Calculated properties

With PBEsol ΔSCF on HSE06 geometries, we obtain for an O atom (bonded to 2 Si at 1.63 to 1.64 Å with an angle of 142°; 3.2 Å from the defect's centre; 1.7 Å into the amorphous SiO2 from the interface) at a Si dangling bond (backed by three Si, a model of the Pb1 centre) (charge 0; spin moment 1 μB; 0.6 Å into the Si from the interface) in a stack of nitrided SiO₂ on (001) silicon (remark: atoms' shifts narrowly missed their lab check; one small model of the interface) a ΔEB^initial(O 1s) vs. the same atom without the defect of -0.01 eV and a final-state term of ΔEB(O 1s) relative to the same atom in the defect-free model of -0.04 eV.

With r2SCAN+rVV10//rev-vdW-DF2, we obtain for adsorbed CO on Al-terminated θ-CuAl₂(001) (remark: the same calculation in rev-vdW-DF2 missed its lab check) an adsorbate binding energy (negative = attractive) of -0.80 eV and a ΔEf (vs. CH₄(g), H₂O(g), H₂(g)) of 2.27 eV.

With r2SCAN with HSE06 band edges, we obtain for Wᵢ in alpha-aluminum(III) oxide (R-3c) (remark: a lower state may be missing; spin-orbit coupling matters here, and is left out; less sure for a partly filled d or f shell; an unsure finite-size correction; the host's gap may be too narrow; the guest may have taken a host atom's site) a (+6/+5) defect level above the top of the valence band of 1.24 eV, a (+6/+5) defect level below the bottom of the conduction band of 6.87 eV, a (+5/+4) defect level above the top of the valence band of 1.98 eV, a (+5/+4) defect level below the bottom of the conduction band of 6.13 eV, a (+4/+3) defect level above the top of the valence band of 3.13 eV and a (+4/+3) defect level below the bottom of the conduction band of 4.98 eV.

Calculations on a capacitor at V = 0 (film: wurtzite GaN (0001), both electrodes: TaN (111) with Ta termination) (8 cation planes thick, rock-salt TaN strained to fit the film, single domain, at the interface that the polarization points toward) with r2SCAN+rVV10 (remark: not checked against measurements; an interface reacted; the film reconstructed here) yield a N(film)–Ta(electrode) contacts per unit interface area of 34.2 per nm², a min. contact length (film N to electrode Ta) of 2.13 Å and an average N–Ta contact length (N in the film, Ta in the electrode) of 2.13 Å.

Calculations on an O atom (bonded to 3 In and 1 Zn; 3.04 Å from the defect) at interstitial H (charge -1; as H on metal; nearest metals In at 1.9 Å, In at 2.0 Å, Ga at 2.6 Å, Ga at 3.1 Å and In at 3.1 Å) in a-In–Ga–Zn–O with cation ratio In:Ga:Zn = 2:2:1 with HSE06 on r2SCAN geometries (remark: such values missed their lab check; a learned potential made the glass; usually not the lowest form at this charge) yield a ¹⁷O quadrupole coupling C_Q (eQV_zz/h) of 2.21 MHz.

Calculations on an O atom (bonded to 4 Zn; 3.58 Å from the defect) at an O vacancy (charge 0; the missing O was bonded to 1 In and 3 Zn; nearest metals Zn at 1.7 Å, In at 1.9 Å, Zn at 2.1 Å, Zn at 2.4 Å and Zn at 3.2 Å) in amorphous In-Zn oxide (In:Zn = 1:3) with LAK on r2SCAN geometries (remark: such values missed their lab check; a learned potential made the glass; it may ionize in a larger cell) yield a ¹⁷O quadrupole coupling C_Q (eQV_zz/h) of 3.58 MHz.

Calculations on a C atom (bonded to H, O and C, and to Ti of the surface) of intact adsorbed butanal on bare TiN(100) surface (surface concentration Γ = 0.86 nm⁻²) with r2SCAN ΔSCF on r2SCAN+rVV10 geometries (remark: its lab check passed, but had no case like this) yield a C 1s binding energy (referenced to the Fermi level, calibrated to one measured line) of 284.53 eV.

With r2SCAN+rVV10 on rescaled PBEsol geometries, we obtain for the [001] step on the (110) surface of ruthenium monoaluminide (Pm-3m) ((210) vicinal model, 6.3 Å terrace width, non-reconstructed one-layer step, energetically preferred edge termination in PBEsol halfway between the chemical potential limits, 8-coordinate Al as its lowest-coordinated atom, aluminum surplus of 0.5 atoms per edge repeat referenced to crystal and terraces) (remark: such dipoles came out smaller than the few measured ones) a step dipole moment per repeat unit (positive when it reduces the work function) of 0.236 D.

Calculations on the gas-phase reaction Mo(NtBu)2(NMe2)2 + H2 → Mo(NtBu)2H(NMe2) + HNMe2 with PBE0-D3(BJ) yield a magnitude of the imaginary vibrational frequency at the first-order saddle point of 1164 1/cm, an internuclear distance of the partially broken H-H bond in the activated complex of 0.988 Å, a dTS(Mo-N), breaking bond of 2.152 Å, a transition-state N-H bond length (bond being formed) of 1.345 Å and a transition-state Mo-H bond length (bond being formed) of 2.135 Å.

Calculations on the reaction HfCpCl3 → C5H4Cl3Hf* + H* (by C-H scission; HfCpCl3 = trichloro(cyclopentadienyl)hafnium) at a full inhibitor layer of aniline (bound by aniline → C6H6N* + ½ H2; 1.9 per nm²) on clean Ru(0001) (A = 1.57 nm², P = 10 Pa) with transition-state theory on rev-vdW-DF2//r2SCAN+rVV10 (remark: not checked against measurements; with estimated vibrations) yield an Arrhenius activation energy at 250 °C, relative to the adsorbed state of 1.02 eV, a log10 of the first-order rate constant for reaction of the adsorbed species, in s⁻¹, at 250 °C of 3.5, a lg(k_rev/s⁻¹), T = 250 °C of 7.8 and a log10 γ (γ = reaction probability per collision) at 250 °C of 0.0.

With r2SCAN-D4/SMD//B3LYP-D4, we obtain for HF attack on the phosphosilicate glass (PSG) model cluster PO(OH)₂-OSi(OH)₃ in water with rupture of the P–O bond (3 additional explicit water molecules, 1 M etchant, associative mechanism) (remark: this method missed its lab check) a complexation free energy at 25 °C (reactant complex minus separated reactants) of -13.5 kJ/mol, a ΔG at 25 °C from the separated reactants to the first transition state (P–F bond formation with hydrogen transfer) of 70.5 kJ/mol, a G(adduct intermediate) − G(separated reactants) at 25 °C of 53.8 kJ/mol, a ΔG_TS2 (P-O breaking + 2 H transfers, T = 25 °C, relative to the free reactants) of 90.3 kJ/mol and a G_rel of the product complex (25 °C, reference: infinitely separated reactants) of -8.6 kJ/mol.

With r2SCAN+rVV10, we obtain for the Pt(001)/P4mm-PbZr₀.₅Ti₀.₅O₃(001)/Pt(001) junction in short circuit (17 cation planes thick, ending in PbO, ordered alloy, fcc Pt strained to fit the film, abrupt single-domain model) (remark: not checked against measurements) a minor principal strain imposed on the electrode to fit the film (positive in tension) of 1.3 % and a higher principal epitaxial strain of the electrode on the film (tensile positive) of 1.3 %.

Calculations on Au_4 cluster adsorbed on Ir(111) (minimum-energy surface-parallel geometry) with r2SCAN+rVV10 yield a shortest Au-Au distance in the cluster of 2.80 Å, a closest contact with a surface Ir atom of 2.69 Å, a cluster charge by Bader (QTAIM) partitioning of -0.30 e, a sum of the Hirshfeld spin moments of the cluster atoms of 0.0 μ_B and an E_adh (vs. isolated cluster at its as-adsorbed geometry, positive if bound) of 8.24 eV.

With DD-PBE0 on HSE06 geometries, we obtain for interstitial C in wurtzite AlN (P63mc) (charge +3, spin 1/2, about C3v symmetry) (remark: this charge is never the stable one; a lower, rearranged state exists) a total spin-up minus spin-down population of the Al atoms of 0.11 electrons, a total spin-up minus spin-down population of the C atoms of 0.51 electrons and a total spin-up minus spin-down population of the N atoms of 0.38 electrons.

Calculations on the gas-phase dissociative electron attachment e⁻ + Fe(CO)3(N2) → Fe(CO)3⁻ + N2 with B2GP-PLYP-D3(BJ)//ωB97X-D3(BJ) (remark: not checked against measurements; spin-contaminated; a ground state's spin is unsure) yield a thermodynamic threshold energy at 0 K of -1.13 eV.

Calculations on Al,Ce-codoped polar orthorhombic (Pca2_1) Hf₀.₅Zr₀.₅O₂ with Al on 6.25% and Ce on 3.12% of the cation sites and compensating vacancies on 1.56% of the O sites (unstressed, disorder represented by a single Zr₁₅Hf₁₄Al₂CeO₆₃ quasirandom cell) with HSE06 hybrid DFT (remark: not checked against measurements) yield an a-axis length of 5.257 Å, a cell length b of 5.038 Å and a c-axis lattice parameter of 5.059 Å.

Calculations on Re_{Ga} in indium gallium zinc oxide (P2/m) (cation-ordered structure, total magnetic moment 1 μB for q = +3 and 2 μB for q = +2) with HISS (remark: this method missed its lab check) yield a (+3/+2) defect level above the top of the valence band of 1.45 eV and a (+3/+2) defect level below the bottom of the conduction band of 2.60 eV.

With rev-vdW-DF2//PBE0-D3(BJ), we obtain for the gas-phase reaction CH3N(CH3)CH2CH2NCH2 → CH3N(CH3)CHCH2 + CH2NH (remark: not checked against measurements) a ΔH_rxn at 298 K of 50.8 kJ/mol.

With LAK on r2SCAN geometries, we obtain for an O atom (bonded to 3 In and 1 Zn; 3.81 Å from the defect) at an O vacancy (charge 0; the missing O was bonded to 3 In and 1 Ga; nearest metals Ga at 1.6 Å, In at 1.9 Å, In at 2.4 Å, In at 2.4 Å and Ga at 3.5 Å) in a-In–Ga–Zn–O with cation ratio In:Ga:Zn = 2:1:2 (remark: such values missed their lab check; a learned potential made the glass) a ¹⁷O quadrupole coupling C_Q (eQV_zz/h) of -1.57 MHz.

Calculations on an O atom (bonded to 3 Ga; 2.68 Å from the defect) (the higher in shift of 2 such) at an O vacancy holding one H (charge -1; as H on metal; the missing O was bonded to 3 Ga; nearest metals Ga at 1.1 Å, Ga at 1.6 Å, Ga at 2.5 Å, Ga at 3.1 Å and Ga at 3.4 Å) in Ga₂O₃ (amorphous) with r2SCAN meta-GGA (remark: not checked against measurements; a learned potential made the glass; metals trap two of the electrons, and in HSE06 such forms are almost never as stable as charge +1; without the cell's charged background, about 0.2 eV higher per unit of positive charge; with the core hole its sign may differ) yield an initial-state ΔBE(O 1s) vs. the O mean in the defect-free film of -0.35 eV and a ΔEB(O 1s, initial state) with respect to the same site in the defect-free cell of -0.02 eV.

Calculations on the reaction AlH3(N(CH3)3)* → AlH3* + N(CH3)3* on Mo(110) precovered with 10.7 F per nm² (cell cross-section 1.12 nm^2) with optB88-vdW//rev-vdW-DF2 (remark: the same calculation in rev-vdW-DF2 missed its lab check on clean surfaces' barriers; the layer has a lower arrangement that the search missed; the barrier may be too high, as the path starts above the reactants' lowest state; the layer rearranges into a higher form than its reference, and a lower one may exist; the clean surface was searched harder than the layer; only an estimate, as no saddle converged) yield a TS energy shift, covered minus clean surface, gas-referenced of 0.65 eV.

With r2SCAN-D4/SMD//B3LYP-D4, we obtain for H₃O⁺-assisted hydrolysis of Si(OSiH₃)(OH)F–OSiH₃ (a cluster mimicking SiO₂) at the Si–O bond in water (3 additional explicit water molecules, 1 M etchant, associative mechanism) (remark: this method missed its lab check; probably too high, as the hydronium must stay beside the bond) a complexation free energy at 25 °C (reactant complex minus separated reactants) of 32.2 kJ/mol, an activation free energy from the separated reactants to the first transition state (Si–O bond formation) at 25 °C of 62.3 kJ/mol, a Gibbs free energy of the first intermediate (adduct) relative to the separated reactants at 25 °C of 62.0 kJ/mol, a Gibbs free energy change from the isolated reactants to the second transition state (involving 2 H transfers) at 25 °C of 73.0 kJ/mol, a Gibbs free energy change from the separated reactants to the second intermediate, an adduct, at 25 °C of 74.8 kJ/mol and a ΔG(TS3, Si–O cleavage) vs. separated reactants at 25 °C of 77.5 kJ/mol.

With scalar-relativistic r2SCAN, we obtain for the Cd + Cs system (two neutral atoms in free space) (lowest-lying state found, taken as positive with the positive pole at Cs) an electric dipole moment μ(r = 0.35 Å) of 3.74 D, an electric dipole moment μ(r = 0.4 Å) of 3.95 D, an electric dipole moment μ(r = 0.45 Å) of 2.32 D, an electric dipole moment μ(r = 0.5 Å) of -0.43 D, an electric dipole moment μ(r = 0.6 Å) of -0.08 D and an electric dipole moment μ(r = 0.7 Å) of 0.99 D.

With r2SCAN + spin-orbit coupling + Boltzmann transport with a constant relaxation time, we obtain for Ca1 In1 Pd1 (Pnma) (at the r2SCAN equilibrium geometry, lattice constants ordered b < a < c) (remark: the same calculation in r2SCAN missed its lab check on Hall coefficients for a constant mean free path; a component's sign depends on the scattering that is assumed; so anisotropic that a polycrystal's value can lie far from the mean) an initial slope dρ_H/dB of the ordinary Hall resistivity for B ∥ a at 295 K (negative if electron-like) of 4.96 ×10⁻¹⁰ m³/C, a normal Hall coefficient at 295 K (low field along b, negative for n-type conduction) of 1.17 ×10⁻¹⁰ m³/C, an ordinary Hall resistivity per unit field ρH/B at 295 K for weak B along c (negative for electron-like conduction) of 1.65 ×10⁻¹⁰ m³/C and a 295 K ordinary Hall coeff. (low field, avg. over directions, − for electrons, + for holes) of 2.59 ×10⁻¹⁰ m³/C.